First-principles data

r²SCAN gives interstitial In (In_i) diffusion in TaSi2 (tantalum disilicide) in P6222 a magnetic moment of In (in the lowest state) of 0 μB, a relaxation volume (in the lowest state) of 27.1 Å³, a shortest In-Si distance (in the lowest state) of 2.64 Å and a shortest In-Ta distance (in the lowest state) of 2.72 Å.
r²SCAN predicts that In on Ta's site in Ta2AlC in P63/mmc has a magnetic moment of In of 0 μB, a relaxation volume of 5.3 Å³, a shortest In-C distance of 2.57 Å, a shortest In-Al distance of 2.70 Å and a shortest In-Ta distance of 3.09 Å.